Calculated properties

1. non-crystalline In–Ga–Zn oxide with [In]:[Ga]:[Zn] = 1:1:2, O atom (neighbours Ga at 1.88 Å (which has 5 O), In at 2.04 Å (5 O), In at 2.18 Å (4 O); 3.87 Å from the defect) at an O vacancy holding one H (charge -1; as H on metal; the missing O was bonded to 1 In, 1 Ga and 2 Zn; nearest metals In at 1.7 Å, In at 2.1 Å, Zn at 2.2 Å, Ga at 2.7 Å and Zn at 3.2 Å): LAK on r2SCAN geometries (remark: such values missed their lab check; a learned potential made the glass; metals trap two of the electrons, and in HSE06 such forms are almost never as stable as charge +1; includes a lasting rearrangement of the glass) quadrupole coupling C_Q of ¹⁷O 3.14 MHz, field-gradient asymmetry η 0.61
2. amorphous InGaZnO₄ with a low mass density of 5.24 g cm⁻³, O atom (bonded to 1 In, 1 Ga and 1 Zn; 3.00 Å from the defect) at an O vacancy (charge +2; the missing O was bonded to 2 Ga and 2 Zn; nearest metals Zn at 1.8 Å, Zn at 2.5 Å, Ga at 2.5 Å, Ga at 2.6 Å and Zn at 3.5 Å): r²SCAN (remark: such values missed their lab check; a learned potential made the glass; includes a lasting rearrangement of the glass) quadrupole coupling C_Q of ¹⁷O 3.18 MHz, field-gradient asymmetry η 0.58
3. F on O's site in a stack of amorphous SiO₂ between Ru(0001) electrodes with 1.1 more O per nm², 4.6 Å from the electrode's outer plane at interface 1, in the amorphous SiO2, at a site bonded to 2 Si, 10.5×10¹³ per cm²: HSE06 (remark: one site in one model; includes a wider rearrangement of the stack; includes a false magnetism of the electrode; only its sign was checked against measurements) shift of the electron barrier (positive if the effective work function rises) 0.27 eV
4. Si(nPr)Cl3 adsorbed on amorphous HfO2 with 6.7 OH per nm², coverage 0.84 per nm², reacted: split into SiC3H7Cl2 (on O) and Cl (on Hf), 1 Si-Cl bond opened: ωB97M-V//r2SCAN+rVV10 (remark: not checked against measurements; one small patch, and a learned potential made the glass; other products may be lower) reactive adsorption energy from the gas (negative if exothermic) -2.03 eV
5. GaEt3 adsorbed on bare Ir(111), coverage 0.98 per nm², reacted: split into GaC2H5 (on Ir) and 2 × C2H5 (on Ir), 2 Ga-C bonds opened: vdW-DF2 (remark: the same calculation in r2SCAN+rVV10 missed its lab check) reactive adsorption energy from the gas (negative if exothermic) -2.57 eV
6. tetragonal SrTiO₃(001) (clean, SrO-terminated), etch step CH3Cl(g) → CH3 (on 1 O and 1 Sr) + Cl (on 2 Sr) (CH3Cl breaking its C-Cl bond), 1.21 nm² cell: HSE06-D3(BJ)//r2SCAN+rVV10 (remark: not checked against measurements) activation barrier (from the adsorbed state) 1.21 eV, transition-state energy (relative to the separated reactants) 0.66 eV, reverse barrier 2.72 eV
7. Al2CuMg (Cmcm): RPBE (remark: not checked against measurements) ballistic conductance per area (across the (111) plane) 0.643 ×10¹⁵ S/m², ballistic conductance per area (mean over all planes) 0.607 ×10¹⁵ S/m²
8. P42/nmc-phase Hf₀.₅Zr₀.₅O₂ whose cation sites are 3.12% Ca and whose O sites are 1.56% vacant, the vacancies compensating the dopant, clamped to the polar phase's (111) plane at +1% biaxial strain, in its own lowest orientation, one quasi-random Zr16Hf15CaO63 cell: r²SCAN (remark: the same calculation in r2SCAN+rVV10 missed its lab check) energy relative to the polar Pca21 film 32.3 meV per formula unit
9. polar o-HfO₂ co-doped on the cation sublattice with La (6.25%) and Nb (6.25%), stress-free, one quasi-random Hf28La2Nb2O64 cell, single domain, axis 1 the long one and 3 along the polarization as counted from fluorite: HSE06 (remark: not checked against measurements) piezoelectric constant d33 -2.0 pm/V, piezoelectric constant d31 -6.5 pm/V, piezoelectric constant d32 -1.1 pm/V, piezoelectric constant d15 -4.7 pm/V, piezoelectric constant d24 6.3 pm/V, piezoelectric constant d33,f of a clamped film (along c) -3.93 pm/V
10. gas-phase dissociative electron attachment e⁻ + Ga(OEt)2 → Ga(OEt) + OEt⁻: PBE0-D3(BJ)//ωB97X-D3(BJ) (remark: not checked against measurements) thermochemical threshold energy at 0 K -0.02 eV
11. amorphous Al₂O₃ with 7.2×10¹⁴ OH/cm², reaction WF6 → WF5* + F* at a full inhibitor layer of bis(dimethylamino)dimethylsilane (bound by SiMe2(NMe2)2 + H* → SiC4H12N* + C2H7N; 1.8 per nm²), 1.11 nm² cell: HSE06-D3(BJ)//r2SCAN+rVV10 (remark: not checked against measurements; a product has no bond to the surface, and might desorb; a surface atom is drawn up, over an unknown barrier; one patch of a glass that a learned potential made; other bonds change too; the slab has a lower form) reaction energy (from the separated reactants to the adsorbed products) -2.36 eV
12. gaseous Ir(EtCp)2, name: bis(ethylcyclopentadienyl)iridium: B2GP-PLYP-D3(BJ)//ωB97X-D3(BJ) (remark: not checked against measurements) vertical ionization energy 4.35 eV, adiabatic ionization energy 3.67 eV, adiabatic electron affinity 0.66 eV, anion vertical detachment energy 1.46 eV